DFT results

rhombohedral BaIn₄LaSr₂ (R-3m) by DFT-r2SCAN -> minimum lanthanum–indium bond distance d_min 3.37 Å, minimum strontium–indium bond distance d_min 3.47 Å, minimum barium–indium bond distance d_min 3.60 Å
orthorhombic MgNi₂P (Cmcm) by DFT-r2SCAN -> minimum nickel–phosphorus bond distance d_min 2.21 Å, minimum magnesium–phosphorus bond distance d_min 2.59 Å
trigonal Ru₃Sc₂Zr (P-3m1) by DFT-r2SCAN -> minimum zirconium–ruthenium bond distance d_min 2.73 Å, minimum scandium–ruthenium bond distance d_min 2.75 Å
triclinic C₂₈H₂₂Cl₂N₂ (P-1) by r²SCAN+rVV10 -> minimum hydrogen–nitrogen bond distance d_min 1.06 Å, minimum carbon–hydrogen bond distance d_min 1.08 Å, shortest C–C distance 1.35 Å, minimum hydrogen–chlorine bond distance d_min 1.96 Å
trigonal O₆SrTaU (P-31c) by r²SCAN+U -> minimum tantalum–oxygen bond distance d_min 2.00 Å, minimum uranium–oxygen bond distance d_min 2.15 Å, minimum strontium–oxygen bond distance d_min 2.57 Å
Ba3Al2SnSi (Imm2) by DFT-r2SCAN -> shortest Al–Al distance 2.57 Å, minimum aluminum–silicon bond distance d_min 2.60 Å, minimum aluminum–tin bond distance d_min 2.72 Å, minimum barium–aluminum bond distance d_min 3.49 Å, minimum barium–tin bond distance d_min 3.59 Å
monoclinic C₂H₆SeSCl₂ (P2₁) by r²SCAN+rVV10 -> minimum carbon–hydrogen bond distance d_min 1.09 Å, minimum carbon–sulfur bond distance d_min 1.79 Å, minimum selenium–sulfur bond distance d_min 2.27 Å, minimum selenium–chlorine bond distance d_min 2.35 Å
hexagonal AgMg₃Pd₃Zn₂ (P-62m) by DFT-r2SCAN -> minimum magnesium–zinc bond distance d_min 2.64 Å, minimum magnesium–silver bond distance d_min 2.68 Å, minimum palladium–zinc bond distance d_min 2.75 Å
cubic NbNiRhZn (F-43m) by DFT-r2SCAN -> minimum niobium–nickel bond distance d_min 2.63 Å, minimum niobium–rhodium bond distance d_min 2.63 Å, minimum nickel–zinc bond distance d_min 2.63 Å
monoclinic Mn₈ScTa₃ (Cm) by DFT-r2SCAN -> shortest Mn–Mn distance 2.38 Å, minimum tantalum–manganese bond distance d_min 2.80 Å, minimum scandium–manganese bond distance d_min 2.84 Å
monoclinic Au₂CoLa₆ (P2₁/c) by DFT-r2SCAN -> minimum lanthanum–cobalt bond distance d_min 2.64 Å, minimum lanthanum–gold bond distance d_min 3.09 Å
monoclinic F₂FeNbNiO₄ (Pm) by r²SCAN+U -> minimum niobium–oxygen bond distance d_min 1.85 Å, minimum iron–oxygen bond distance d_min 1.90 Å, minimum nickel–fluorine bond distance d_min 1.98 Å, minimum nickel–oxygen bond distance d_min 2.01 Å, minimum iron–fluorine bond distance d_min 2.03 Å
trigonal CmCu₂P₂ (P-3m1) by DFT-r2SCAN -> minimum copper–phosphorus bond distance d_min 2.35 Å, Cm–P nearest-neighbor distance 2.85 Å
monoclinic AgP₂Se₆Sn (C2) by r²SCAN+rVV10 -> minimum phosphorus–selenium bond distance d_min 2.19 Å, minimum silver–selenium bond distance d_min 2.83 Å, minimum tin–selenium bond distance d_min 2.86 Å
tetragonal CuOScSe (P4/nmm) by DFT-r2SCAN -> minimum scandium–oxygen bond distance d_min 2.09 Å, minimum copper–selenium bond distance d_min 2.50 Å
orthorhombic CsH₉NaRe (Pnma) by DFT-r2SCAN -> minimum rhenium–hydrogen bond distance d_min 1.66 Å, minimum sodium–hydrogen bond distance d_min 2.45 Å, minimum cesium–hydrogen bond distance d_min 3.02 Å
La13Mg2 (P-1) by DFT-r2SCAN -> minimum lanthanum–magnesium bond distance d_min 3.38 Å, shortest La–La distance 3.50 Å
tetragonal Ba₂Cu₆P₅ (I4/mmm) by DFT-r2SCAN -> minimum copper–phosphorus bond distance d_min 2.31 Å, minimum barium–phosphorus bond distance d_min 3.34 Å
trigonal AlCo₈Nb₃ (P3m1) by DFT-r2SCAN -> shortest Co–Co distance 2.33 Å, minimum cobalt–aluminum bond distance d_min 2.74 Å, minimum niobium–cobalt bond distance d_min 2.78 Å
orthorhombic Rb₄P₂Se₆·4H₂O (Pnnm) by DFT-r2SCAN -> minimum hydrogen–oxygen bond distance d_min 0.97 Å, minimum phosphorus–selenium bond distance d_min 2.18 Å, minimum rubidium–oxygen bond distance d_min 2.92 Å
orthorhombic La₆Mg₅Zn (Cmmm) by DFT-r2SCAN -> minimum lanthanum–zinc bond distance d_min 3.30 Å, minimum lanthanum–magnesium bond distance d_min 3.36 Å
trigonal AgCdCl₆Rh (P-31c) by DFT-r2SCAN -> minimum rhodium–chlorine bond distance d_min 2.36 Å, minimum cadmium–chlorine bond distance d_min 2.63 Å, minimum silver–chlorine bond distance d_min 2.75 Å
orthorhombic PdRh₅Zn₆ (Cmmm) by DFT-r2SCAN -> minimum rhodium–zinc bond distance d_min 2.57 Å, minimum palladium–zinc bond distance d_min 2.60 Å
triclinic C₁₆H₃₂Cl₂Ga₂N₂O₂ (P-1) by r²SCAN+rVV10 -> minimum nitrogen–hydrogen bond distance d_min 1.02 Å, minimum hydrogen–carbon bond distance d_min 1.08 Å, minimum carbon–oxygen bond distance d_min 1.29 Å, minimum nitrogen–carbon bond distance d_min 1.32 Å, minimum gallium–carbon bond distance d_min 1.95 Å, minimum gallium–chlorine bond distance d_min 2.29 Å